Calculated properties

the overall reaction WBr5(g) + (5/3) Al(CH3)3(g) → W(s) + (5/3) AlBr3(g) + (5/2) C2H6(g) was studied in ωB97M-V with measured sublimation enthalpies (remark: this method missed its lab check), where its reaction enthalpy at 298 K equals -6.44 eV. the reaction Cu(hfac)(cod)(g) + 2 AlH3(N(CH3)3)(g) → CuAl(s) + AlH2(hfac)(g) + cod(g) + 2 N(CH3)3(g) + 2 H2(g) (cod: 1,5-cyclooctadiene, hfac: hexafluoroacetylacetonate) was studied in ωB97M(2) with measured sublimation enthalpies and rev-vdW-DF2's formation energy of the solid (remark: the same calculation in ωB97M-V missed its lab check), where its reaction enthalpy at 298 K equals -0.81 eV. the reaction TiI4(g) + 3/2 Si3H8(g) → TiSi2(s) + SiI4(g) + 3 H2(g) + 3/2 SiH4(g) was studied in ωB97M-V with measured sublimation enthalpies and rev-vdW-DF2's formation energy of the solid (remark: this method missed its lab check), where its reaction enthalpy at 298 K equals -1.90 eV. Within ωB97M(2) with measured sublimation enthalpies, the reaction Ir(CH2CHCH2)(CO)3(g) + 3/4 N2H4(g) → Ir(s) + 3/2 C2H4(g) + 3 CO(g) + H2(g) + 3/4 N2(g) (remark: the same calculation in ωB97M-V missed its lab check) is found to have a reaction enthalpy at 298 K of 1.34 eV. the reaction 1/2 [Al(CH3)2Cl]2(g) + 1/3 [CuCl]3(g) → Cu(s) + Al(CH3)Cl2(g) + CH3(g) was studied in CCSD(T) with measured sublimation enthalpies, where its reaction enthalpy at 298 K equals 1.40 eV. Within ωB97M(2) with measured sublimation enthalpies, the reaction Rh(EtCp)(CO)2(g) + 5/14 CH3CH(CH3)OH(g) → Rh(s) + 5/7 cyclo[C(CHCH3)CHCHCHCH](g) + 5/14 CH3C(CH2)OH(g) + 2 CH2CO(g) (remark: the same calculation in ωB97M-V missed its lab check) is found to have a reaction enthalpy at 298 K of 3.30 eV. the reaction NiCp(NO)(g) + 4 SiH2I2(g) → NiSi2(s) + CpH(g) + 2 SiI4(g) + 7/2 H2(g) + NO(g) was studied in CCSD(T) with measured sublimation enthalpies and rev-vdW-DF2's formation energy of the solid, where its reaction enthalpy at 298 K equals -0.73 eV. Within ωB97M(2) with measured sublimation enthalpies, the reaction Ru(chd)(CO)3(g) + 3 H2O(g) → Ru(s) + C6H6(g) + 3 CO2(g) + 4 H2(g) (chd: 1,3-cyclohexadiene) (remark: the same calculation in ωB97M-V missed its lab check) is found to have a reaction enthalpy at 298 K of 0.67 eV. the reaction 5 Mo(N(CH3)2)4(g) + 3/2 Si2H6(g) → Mo5Si3(s) + 29/2 HN(CH3)2(g) + 11/2 CH3NCH2(g) was studied in CCSD(T) with measured sublimation enthalpies and rev-vdW-DF2's formation energy of the solid, where its reaction enthalpy at 298 K equals -9.05 eV. the reaction MoOCl4(g) + 3 SiH3CH3(g) → MoSi2(s) + SiCl4(g) + CO(g) + 6 H2(g) + 2 CH3(g) was studied in ωB97M(2) with measured sublimation enthalpies and rev-vdW-DF2's formation energy of the solid (remark: the same calculation in ωB97M-V missed its lab check), where its reaction enthalpy at 298 K equals 0.95 eV. the reaction Ni(iPr-dad)2(g) + 4 H2(g) → Ni(s) + 2 CH3CHCH2(g) + 4 HCN(g) + 6 CH4(g) (iPr-dad: 1,4-diisopropyl-1,4-diazabutadiene) was studied in ωB97M-V with measured sublimation enthalpies (remark: this method missed its lab check), where its reaction enthalpy at 298 K equals 1.01 eV. the reaction Co(acac)2(g) + 5 SiH2Cl2(g) → CoSi2(s) + 3 SiCl2(g) + 3 C2H2(g) + 4 CO(g) + 7 H2(g) + 4 HCl(g) (acac: acetylacetonate) was studied in ωB97M(2) with measured sublimation enthalpies and rev-vdW-DF2's formation energy of the solid (remark: the same calculation in ωB97M-V missed its lab check), where its reaction enthalpy at 298 K equals 16.71 eV. Within CCSD(T) with measured sublimation enthalpies and rev-vdW-DF2's formation energy of the solid, the reaction Ni(Me-amd)2(g) + 3 Al(CH3)3(g) → NiAl(s) + 2 Al(Me-amd)(CH3)2(g) + 5 CH3(g) (Me-amd: N,N'-dimethylacetamidinate) is found to have a reaction enthalpy at 298 K of 3.41 eV. the reaction Mo(CH2CHCH2)Cp(CO)2(g) + 21/2 O2(g) → Mo(s) + 8 CO2(g) + 2 CO(g) + 5 H2O(g) was studied in ωB97M(2) with measured sublimation enthalpies (remark: the same calculation in ωB97M-V missed its lab check), where its reaction enthalpy at 298 K equals -44.85 eV.